Calculated properties

[DFT-PBEsol] BaSrF2I2(010) surface in P2_1/m, 9.1 Å thick layer: EA = 1.8 eV
[DFT-PBE] rock-salt NaCl in Fm-3m, (110) surface, 8.0 Å film: EA = 2.1 eV; vs expt.: NaCl (rock salt, Fm-3m): electron affinity 0.5 eV (single crystal, from lowering of Na work function at Na colloids in NaCl, photoconductivity versus photoemission threshold)
[TPSS] Ga2Al3P2As3 in Imm2, (100) surface, 5.9 Å film: EA = 5.0 eV
[DFT-PBEsol] SnGeSe2S2, nanosheet: EA = 5.6 eV
[DFT-PBEsol] GeSe, nanosheet: EA = 3.5 eV
[DFT (LDA)] gamma-GaSe, nanosheet, 2 layers thick: EA = 4.4 eV; vs expt.: GaSe (phase not stated): electron affinity 3.35 eV
[DFT-PBE] Cu2WS2Se2 in Fmm2, nanosheet, 1-layer (remark: doubtful): EA = 3.7 eV
[DFT-PBE] Sr2ZrTiO6(100) surface in I4/m, 5.7 Å thick layer: EA = 1.8 eV
[DFT (LDA)] CdI2, S dopant on an I site in a sheet, 7.14% S-doped, at an in-plane biaxial strain of +1%: EA = 6.4 eV
[PBE+U] InCu3O2 in R-3m, (0001) surface, 9.7 Å film: EA = 4.3 eV
[MS2] antifluorite Na2Se(110) surface in Fm-3m, 19.3 Å thick layer: EA = 2.3 eV
[DFT-r2SCAN] Pb2SnSe3(100) surface in Immm, 8.5 Å thick layer: EA = 3.4 eV
[revPBE] Ga13C2, thin (0001)-oriented layer, thickness ≈ 12 Å: EA = 3.4 eV
[PBE0@PBE] SiGeO4(100) surface in Cmmm, 12.3 Å thick layer: EA = 4.8 eV
[PBEsol+D3(BJ)] CaAl2Ge2 in P-3m1, (11-20) surface, 4.2 Å film: EA = 3.6 eV
[DFT-r2SCAN] KCaCO3F(11-20) surface in P-6m2, 10.3 Å thick layer: EA = 1.4 eV